Simulation summary

Within r2SCAN meta-GGA, neutral indium on the yttrium site (In_Y) in Y3PdAuAgIn3 in P3 (cell size N_atoms = 27) is found to have an electronic density of states near the Fermi level (within about 0.4 eV) of 0.411 states/eV per atom.
Within HSE06 hybrid DFT, tantalum substituting for iron (Ta_Fe) in L12 Fe3Pt (1 in every 24 substituted) (remark: doubtful: the run may have ended in a false, metastable or unconverged electronic or spin state) is found to have an electronic density of states near the Fermi level (within about 0.4 eV) of 0.342 states/eV per atom and a spin polarisation near the Fermi level of -37.49 %.
Lanthanum substituting for tungsten (La_W) in W-Al compound WAl5 in P6_322 (1 in every 8 substituted) was studied in HISS, where its electronic density of states near the Fermi level (within about 0.4 eV) equals 0.203 states/eV per atom.
Within GAM, silver substituting for nickel (Ag_Ni) (next to 3 Al, 1 Cu, 3 Ni and 4 Ti) in Ti-Ni-Cu-Al compound Ti2Ni3CuAl2 in P3m1 (1 in every 12 substituted) is found to have an electronic density of states near the Fermi level (within about 0.4 eV) of 0.709 states/eV per atom.